- a-Ga2O3, Ga atom (bonded to 4 O; 3.02 Å from the defect) at an O vacancy (charge +2; the missing O was bonded to 3 Ga; nearest metals Ga at 2.1 Å, Ga at 2.2 Å, Ga at 3.0 Å, Ga at 3.1 Å and Ga at 3.3 Å): r²SCAN (remark: such values missed their lab check; a learned potential made the glass) quadrupole coupling C_Q of ⁷¹Ga -18.6 MHz, field-gradient asymmetry η 0.83
- amorphous indium gallium oxide with an atomic In:Ga ratio of 3:1, Ga atom (bonded to 4 O; 3.90 Å from the defect) at an O vacancy holding two H (charge +2; as one H on metal and a hydroxyl; the missing O was bonded to 3 In and 1 Ga; nearest metals In at 2.1 Å, Ga at 2.2 Å, In at 2.2 Å, In at 2.5 Å and In at 3.4 Å): LAK on r²SCAN geometries (remark: such values missed their lab check; a learned potential made the glass) quadrupole coupling C_Q of ⁷¹Ga -15.7 MHz
- amorphous gallium zinc oxide with an atomic Ga:Zn ratio of 2:1, Ga atom (with a share of the trapped electrons; neighbours O at 1.90, 1.95 and 1.95 Å; nearest metal Ga at 2.50 Å; 1.09 Å from the defect) at an O vacancy with one H 3.0 Å away (charge -1; as H on metal; the missing O was bonded to 2 Ga and 2 Zn; the metals nearest to the vacant site are Ga at 1.1 Å, Ga at 1.7 Å, Zn at 2.5 Å, Ga at 3.2 Å and Zn at 3.4 Å): HSE06 on r²SCAN geometries (remark: such values missed their lab check; a learned potential made the glass; metals trap two of the electrons; includes a lasting rearrangement of the glass) quadrupole coupling C_Q of ⁷¹Ga -27.0 MHz, field-gradient asymmetry η 0.61
- amorphous gallium zinc oxide with an atomic Ga:Zn ratio of 5:1, Ga atom (bonded to 4 O; 3.44 Å from the defect) at interstitial H (charge +1; as a hydroxyl; nearest metals Ga at 2.4 Å, Ga at 2.5 Å, Ga at 2.7 Å, Ga at 3.1 Å and Ga at 3.4 Å): r²SCAN (remark: such values missed their lab check; a learned potential made the glass; includes a lasting rearrangement of the glass) quadrupole coupling C_Q of ⁷¹Ga 7.9 MHz, field-gradient asymmetry η 0.73
- amorphous In-Ga-Zn oxide (In:Ga:Zn = 5:1:3), Ga atom (with a share of the trapped electrons; neighbours O at 1.81, 1.86 and 1.89 Å; nearest metal In at 2.66 Å; 2.52 Å from the defect) at an O vacancy holding one H (charge -1; as H on metal; the missing O was bonded to 1 In, 1 Ga and 1 Zn; nearest metals Zn at 1.5 Å, In at 2.1 Å, Ga at 2.5 Å, Zn at 3.3 Å and Zn at 3.4 Å): LAK on r²SCAN geometries (remark: such values missed their lab check; a learned potential made the glass; it may ionize in a larger cell; metals trap two of the electrons, and in HSE06 such forms are almost never as stable as charge +1) quadrupole coupling C_Q of ⁷¹Ga -14.1 MHz, field-gradient asymmetry η 0.80
- amorphous indium gallium oxide with an atomic In:Ga ratio of 1:5, Ga atom (bonded to 4 O; 3.71 Å from the defect) (the higher in coupling of 2 such) at interstitial H (charge +1; as a hydroxyl; nearest metals Ga at 2.5 Å, Ga at 2.6 Å, In at 2.8 Å, Ga at 2.8 Å and In at 2.9 Å): HSE06 on r²SCAN geometries (remark: such values missed their lab check; a learned potential made the glass) quadrupole coupling C_Q of ⁷¹Ga 8.0 MHz
- amorphous oxide with a metal composition of In:Ga:Zn = 1:4:1, Ga atom (bonded to 4 O; 3.56 Å from the defect) at an O vacancy holding one H (charge -1; as H on metal; the missing O was bonded to 3 Ga and 1 Zn; nearest metals Ga at 1.5 Å, Ga at 1.8 Å, Zn at 2.2 Å, Ga at 2.4 Å and Zn at 3.4 Å): r²SCAN (remark: such values missed their lab check; a learned potential made the glass; it may ionize in a larger cell; metals trap two of the electrons, and in HSE06 such forms are almost never as stable as charge +1) quadrupole coupling C_Q of ⁷¹Ga -10.0 MHz, field-gradient asymmetry η 0.79
- amorphous oxide with a metal composition of In:Ga:Zn = 5:1:6, Ga atom (bonded to 4 O; 2.38 Å from the defect) at interstitial H (charge -1; as a hydroxyl; nearest metals Ga at 2.4 Å, In at 2.5 Å, Ga at 2.5 Å, Zn at 2.6 Å and Zn at 2.6 Å): HSE06 on r²SCAN geometries (remark: such values missed their lab check; a learned potential made the glass; it may ionize in a larger cell; metals trap two of the electrons, and in HSE06 such forms are almost never as stable as charge +1; includes a lasting rearrangement of the glass) quadrupole coupling C_Q of ⁷¹Ga 15.5 MHz
- reduced-density amorphous InGaZnO4 (ρ = 5.24 g cm⁻³), Ga atom (bonded to 4 O; 3.80 Å from the defect) at an O vacancy with one H 2.3 Å away (charge +1; as H on metal; the missing O was bonded to 1 In, 1 Ga and 1 Zn; the metals nearest to the vacant site are In at 2.1 Å, Zn at 2.4 Å, Ga at 3.3 Å, In at 3.5 Å and Zn at 3.7 Å): r²SCAN (remark: such values missed their lab check; a learned potential made the glass; includes a lasting rearrangement of the glass; the sign means little, as η is near 1) quadrupole coupling C_Q of ⁷¹Ga -13.0 MHz, field-gradient asymmetry η 0.93
- amorphous oxide with a metal composition of In:Ga:Zn = 3:2:1, Ga atom (with a share of the trapped electrons; neighbours O at 1.89, 1.90 and 1.93 Å; nearest metal Zn at 2.53 Å; 1.65 Å from the defect) at an O vacancy (charge 0; the missing O was bonded to 1 In, 1 Ga and 1 Zn; nearest metals Zn at 1.5 Å, Ga at 1.7 Å, In at 2.5 Å, In at 3.1 Å and Ga at 3.4 Å): r²SCAN (remark: such values missed their lab check; a learned potential made the glass) quadrupole coupling C_Q of ⁷¹Ga -17.1 MHz, field-gradient asymmetry η 0.17
- amorphous gallium zinc oxide with an atomic Ga:Zn ratio of 1:5, Ga atom (bonded to 4 O; 3.97 Å from the defect) at an O vacancy (charge 0; the missing O was bonded to 4 Zn; nearest metals Zn at 1.5 Å, Zn at 1.8 Å, Zn at 1.9 Å, Zn at 2.5 Å and Zn at 3.3 Å): HSE06 on r²SCAN geometries (remark: such values missed their lab check; a learned potential made the glass) quadrupole coupling C_Q of ⁷¹Ga -10.1 MHz
- amorphous Ga-Zn oxide (Ga:Zn = 1:2), Ga atom (bonded to 4 O at 1.82 to 1.90 Å), defect-free, quenched sample 4: HSE06 on r²SCAN geometries (remark: such values missed their lab check; a learned potential made the glass) quadrupole coupling C_Q of ⁷¹Ga 22.1 MHz
- amorphous indium gallium oxide with an atomic In:Ga ratio of 1:1, Ga atom (bonded to 4 O at 1.81 to 1.87 Å), defect-free, melt-quenched sample 7: r²SCAN (remark: such values missed their lab check; a learned potential made the glass) quadrupole coupling C_Q of ⁷¹Ga 17.4 MHz, field-gradient asymmetry η 0.66
- amorphous oxide with a metal composition of In:Ga:Zn = 2:3:1, Ga atom (bonded to 5 O at 1.85 to 2.29 Å), defect-free, melt-quenched sample 8: HSE06 on r²SCAN geometries (remark: such values missed their lab check; a learned potential made the glass) quadrupole coupling C_Q of ⁷¹Ga 26.7 MHz
- amorphous oxide with a metal composition of In:Ga:Zn = 1:3:2, Ga atom (bonded to 4 O; 3.89 Å from the defect) at an O vacancy (charge 0; the missing O was bonded to 3 Ga; nearest metals Ga at 1.6 Å, Ga at 2.5 Å, Zn at 2.6 Å, Ga at 2.6 Å and Ga at 3.3 Å): LAK on r²SCAN geometries (remark: such values missed their lab check; a learned potential made the glass) quadrupole coupling C_Q of ⁷¹Ga 17.1 MHz
- amorphous In-Ga-Zn oxide (In:Ga:Zn = 3:1:2), Ga atom (bonded to 4 O; to 5 O without the defect; 2.28 Å from the defect) at an O vacancy (charge +2; the missing O was bonded to 1 In, 2 Ga and 1 Zn; nearest metals Zn at 2.2 Å, Ga at 2.3 Å, Ga at 2.4 Å, In at 2.5 Å and Zn at 3.4 Å): HSE06 on r²SCAN geometries (remark: such values missed their lab check; a learned potential made the glass) quadrupole coupling C_Q of ⁷¹Ga 14.8 MHz